First-principles data

CNbTi (I4_1md) by r2SCAN → calculated band-gap energy 0.00 eV
Cu4S4Zr (I-42m) by WC → calculated band-gap energy 1.57 eV
BaSb2Sr2 (P-3m1) by B1WC → calculated band-gap energy 1.00 eV
Ba2IrNiO6 (Fm-3m), +1% biaxial strain in the (001) plane by HSE06 → calculated band-gap energy 1.67 eV
ScZn2Zr (Amm2) by HSE06 → calculated band-gap energy 0.00 eV
K2NiF4-type Ca2SiO4 (I4/mmm), +3% biaxial strain in the (100) plane by ωB97X → calculated band-gap energy 11.23 eV
MgPt2Al (I4/mmm) by TPSS → calculated band-gap energy 0.00 eV
Na2RbSe4Ta (I-42m), at 8 GPa by optB88-vdW → calculated band-gap energy 1.74 eV
Cd3HgTe4 (R3m) by HSE06 → calculated band-gap energy 0.92 eV; vs measured: Cd0.75Hg0.25Te (alloy, F-43m): optical gap 1.15 eV (film, electrodeposited as x = 0.72, annealed at 300 C with Hg loss, optical absorption)
Ag2As3CuSr3 (R32), -3% biaxial strain in the (10-10) plane, other dimensions held by HSE06 → calculated band-gap energy 0.00 eV
rock-salt BaO by DSH → calculated band-gap energy 4.53 eV; vs measured: band gap 4.2 eV (single crystal)
CdO (P3m1) by SCAN → calculated band-gap energy 0.00 eV; vs measured: CdO (rocksalt, Fm-3m): band gap 0.84 eV (300 K, indirect)
GaOSc2Ti (P4/mmm) by TM → calculated band-gap energy 0.00 eV
zinc-blende InSb, +2.4% uniaxial strain along [001] by PBE0 → calculated band-gap energy 0.79 eV; vs measured: unstrained InSb (sphalerite, F-43m): band gap 0.17 eV (300 K, direct)
AgAuLi2S4Ti (I222) by B1WC → calculated band-gap energy 2.22 eV
LaPdZnGa2 (F222) by r2SCAN → calculated band-gap energy 0.00 eV